crystal, space group, system, theory, result
HfTiAu₂, P4mm, at 5 GPa, DFT-PBEsol, lowest zone-center optical phonon frequency (negative if imaginary) 107.0 cm⁻¹
MgZn3Se3Te, R3m, -, PET-MAD-S 1.6 (machine-learned potential), lowest zone-center optical phonon frequency (negative if imaginary) 36.86 cm⁻¹
RbAg₂F₃, Immm, -, DFT-PBEsol, lowest zone-center optical phonon frequency (negative if imaginary) 25.96 cm⁻¹
In₃S₂, R3̄m, on the lattice of Sc3S2, DFT-r2SCAN, lowest zone-center optical phonon frequency (negative if imaginary) 89.88 cm⁻¹
monteponite (cadmium(II) oxide), -, -2.25% biaxial strain in the (110) plane, DFT-PBEsol, lowest zone-center optical phonon frequency (negative if imaginary) 236.1 cm⁻¹
Ru₂Co, P6₃/mmc, on the lattice of Fe2Co, DFT-PBEsol, lowest zone-center optical phonon frequency (negative if imaginary) 149.1 cm⁻¹
Pb₃CdS₂Se₂, R3m, +2.4% shear strain between [11-20] and [1-100], PET-MAD-S 1.6 (machine-learned potential), lowest zone-center optical phonon frequency (negative if imaginary) 35.30 cm⁻¹
LiSc₂NbO₆, R3, -, DFT-PBEsol, lowest zone-center optical phonon frequency (negative if imaginary) 164.2 cm⁻¹; direction-averaged optical dielectric constant 4.688; static refractive index n(0) averaged over directions 2.165; birefringence (ne − no) -0.074